Within GGA-PBEsol, CoFeMn (space group I4mm, tetragonal) is found to have a calculated band gap E$_{g}$ of 0.0 eV.
Within PBEsol+D3(BJ), Cd$_{3}$ZnMg$_{2}$O$_{6}$ (space group Cm, monoclinic) (remark: doubtful: it includes the strain energy of another functional's geometry) is found to have a mixing enthalpy with respect to P31m Mg$_{5}$ZnO$_{6}$ and P31m ZnCd$_{5}$O$_{6}$ of -2.445 meV/atom.